Calculated properties

Within HSE, NiAu2F8 (C2) is found to have a calculated layer band gap of 4.09 eV.
NaAlGeSe3 (P21/m) was studied in HSE, where its calculated layer band gap equals 2.41 eV.
Within HSE, Re2TeSeS2 (P-1) is found to have a calculated layer band gap of 1.44 eV.
PbSnBr4 (C2/m) was studied in r2SCAN+rVV10, where its calculated layer band gap equals 2.56 eV, its calculated layer least direct gap equals 3.00 eV and its calculated layer band gap with spin-orbit coupling equals 2.25 eV.
Within HSE, thallium chloride (TlCl) (Cmcm) is found to have a calculated layer band gap of 4.30 eV.
Within HSE, CdPb2O2At2 (C2/m) is found to have a calculated layer band gap of 2.87 eV.
Within HSE, Pd3As2S8 (P-3m1) is found to have a calculated layer band gap of 2.55 eV.
AsP (P-3m1) was studied in HSE, where its calculated layer band gap equals 2.54 eV.
Within HSE, Mg3Si4O10(O2) (Cc) is found to have a calculated layer band gap of 5.67 eV.
Within r2SCAN+rVV10, Ag2WSe4 (I-42m) is found to have a calculated layer band gap of 1.32 eV, a calculated layer least direct gap of 1.50 eV and a calculated layer band gap with spin-orbit coupling of 1.29 eV.
PbLa2Br2 (P-3m1) was studied in r2SCAN+rVV10, where its calculated layer band gap equals 0.52 eV, its calculated layer least direct gap equals 0.73 eV and its calculated layer band gap with spin-orbit coupling equals 0.25 eV.
Within HSE, Ge2As2Te5 (P-3m1) is found to have a calculated layer band gap of 0.61 eV.
Within HSE, In2GaF5 (C2/c) is found to have a calculated layer band gap of 3.83 eV.
manganese disulfide (MnS2) (P-3m1) was studied in HSE, where its calculated layer band gap equals 0.96 eV.
SbAsO3 (P21/c) was studied in HSE, where its calculated layer band gap equals 5.21 eV.
LiPd(IO3)4 (P-1) was studied in HSE, where its calculated layer band gap equals 2.43 eV.
Within HSE, SiSb (C2/m) is found to have a calculated layer band gap of 1.89 eV.
Within HSE, germanium selenide (GeSe) (P63mc) is found to have a calculated layer band gap of 3.03 eV.
AuGeF6 (P-1) was studied in r2SCAN+rVV10, where its calculated layer band gap equals 1.56 eV, its calculated layer least direct gap equals 1.57 eV and its calculated layer band gap with spin-orbit coupling equals 1.44 eV.
PbAt2 (R-3m) was studied in HSE, where its calculated layer band gap equals 2.66 eV.
Within HSE, Yb2Te5O13 (P-1) is found to have a calculated layer band gap of 4.03 eV.
C14H9Cu2N5S2 (P21) was studied in HSE, where its calculated layer band gap equals 2.04 eV.
Within HSE, RhSeBr (C2/m) is found to have a calculated layer band gap of 2.34 eV.
TlNbO3 (R-3) was studied in HSE, where its calculated layer band gap equals 4.45 eV.
PaHS2 (R3m) was studied in HSE, where its calculated layer band gap equals 2.61 eV.
Within HSE, MgAl2Se4 (R-3m) is found to have a calculated layer band gap of 2.25 eV.
Within HSE, ZnIn2TeS3 (P2/m) is found to have a calculated layer band gap of 1.80 eV.
LaAsO3 (R-3m) was studied in HSE, where its calculated layer band gap equals 5.48 eV.
Within HSE, GdRhBr6 (C2) is found to have a calculated layer band gap of 3.28 eV.
Within HSE, EuUI6 (C2/c) is found to have a calculated layer band gap of 1.43 eV.
Within HSE, C22H24O16Pr2 (P-1) (remark: 4f levels left out) is found to have a calculated layer band gap of 5.02 eV.
Within HSE, LiTlHPO3 (C2) is found to have a calculated layer band gap of 5.07 eV.